Simulation summary

Cr3Ni2 (P4/mmm) by DFT-LDA (remark: doubtful: it relaxed to a cell whose proportions differ from the given one's by over 8%) => V/N 11 A^3/atom
Sr2IrGa2 (C2/m) by DFT (PBEsol) => V/N 25 A^3/atom